Calculations on the reaction Si(CH3)3(N(C(CH3)(NCH3))(CH3))* → Me-amd* + Si(CH3)3* on Ru(0001) (Me-amd: N,N'-dimethylacetamidinate) with RPBE//rev-vdW-DF2 (remark: not checked against measurements) yield a reaction energy at infinite separation of the adsorbed species of -1.10 eV.
With r²SCAN+rVV10//rev-vdW-DF2, we obtain for the decomposition HCN* → CN* + H* over Si-terminated IrSi(011), indexed with b < a < c (remark: not checked against measurements) a reaction energy at infinite separation of the adsorbed species of 0.12 eV.
With optB88-vdW//rev-vdW-DF2, we obtain for the reaction Al(CH3)(Cp)* → Al(CH3)* + (Cp)* on Al/Co-terminated CoAl(110) (remark: this method puts whole depositions too far uphill) a reaction energy at infinite separation of the adsorbed species of 0.10 eV.
Calculations on the reaction Ru(EtCp)2 → C14H17Ru* + H* (by C-H scission; Ru(EtCp)2 = bis(ethylcyclopentadienyl)ruthenium) at a full inhibitor layer of butanethiol (bound by BuSH → C4H9* + S* + ½ H2; 2.7 per nm²) on bare W(110) (1.48 nm² cell) with optB88-vdW//r²SCAN+rVV10 (remark: not checked against measurements; the inhibitors move aside, over an unknown barrier) yield a reaction energy before product desorption, relative to the separated reactants of -0.37 eV.
Calculations on the reaction O-H* + Ru(EtCp)2 → O-Ru(EtCp)* + EtCpH (Ru(EtCp)2 = bis(ethylcyclopentadienyl)ruthenium) at a full inhibitor layer of (dimethylamino)trimethylsilane (bound by SiMe3(NMe2) + H* → SiC3H9* + C2H7N; 3.4 per nm²), less one molecule per cell, on Si(100)-(2×1) surface with one OH and one H per dimer and all OH groups aligned on one side of the row (A = 1.18 nm² per cell) with r²SCAN+rVV10 (remark: not checked against measurements; the separated products may be too high) yield a ΔE$_{rxn}$ (separated reactants → separated products) of 2.13 eV.
With r²SCAN+rVV10, we obtain for the reaction MoCl5 → MoCl4* + Cl* at a full inhibitor layer of acetylacetone (enol) (bound by Hacac + OH* → C5H7O2* + H2O; 3.0 per nm²) on hydroxylated monoclinic ZrO2(-111), with 4.5 bridging OH per nm² (1.33 nm² cell) (remark: not checked against measurements) a reaction energy before product desorption, relative to the separated reactants of -0.06 eV.
With optB88-vdW//rev-vdW-DF2, we obtain for the bond scission of adsorbed SiHCl$_3$ that gives SiHCl$_2$* and Cl* on nickel (111) (remark: not checked against measurements) a reaction energy at infinite separation of the adsorbed species of -1.29 eV.
Calculations on the reaction [C4H9S]* + Hf(NMe2)4 → NMe2* + [C4H9S]Hf(NMe2)3 (Hf(NMe2)4 = tetrakis(dimethylamido)hafnium) at a full inhibitor layer of butanethiol (bound by BuSH + OH* → C4H9S* + H2O; 3.1 per nm²) on amorphous Ta2O5 with 4.7 OH per nm² (1.27 nm² cell) with HSE06-D3(BJ)//r²SCAN+rVV10 (remark: not checked against measurements; one patch of a glass that a learned potential made; the slab has a lower form) yield a ΔE$_{rxn}$ (separated reactants → separated products) of -0.02 eV.
With rev-vdW-DF2, we obtain for the elementary step CCCH$_2$O* + O* → CCCHO* + OH* on Cu(111) (remark: not checked against measurements) a reaction energy at infinite separation of the adsorbed species of -0.34 eV.
With optB88-vdW//rev-vdW-DF2, we obtain for the reaction dmbd* → CH3C(CH2)C(CH2)CH2* + H* on Ru/Si-terminated CsCl-type RuSi(110) (dmbd: 2,3-dimethylbutadiene) (remark: not checked against measurements) a reaction energy at infinite separation of the adsorbed species of 0.60 eV.
With RPBE//rev-vdW-DF2, we obtain for the bond-breaking step that turns adsorbed AlH(CH$_3$)$_2$ into adsorbed Al(CH$_3$)$_2$ plus hydrogen adatom on Al/Ir-terminated IrAl(110) (remark: this method puts whole depositions too far uphill; a bond is so stretched that an adsorbate may be little more than its pieces) a reaction energy at infinite separation of the adsorbed species of 0.06 eV.
With r²SCAN+rVV10//rev-vdW-DF2, we obtain for the reaction CH2C(O)O* + O* → CHC(O)O* + OH* on Ir(211) (remark: not checked against measurements) a reaction energy at infinite separation of the adsorbed species of 0.03 eV.